Computed values

Task: estimate the PBEsol result for Mg3ZnSi2O8 [#164].
Answer: compression modulus 126 GPa

Task: estimate the r2SCAN result for LaNbAl4 [#216].
Answer: E_f -0.3 eV per atom

Task: estimate the AM05 result for ScAl2F9 [#164] (remark: doubtful).
Answer: m_e* 7.70 m0

Task: estimate the PET-OMat-S (machine-learned potential) result for Ca2AsN3 [#36].
Answer: volume 15 A^3/atom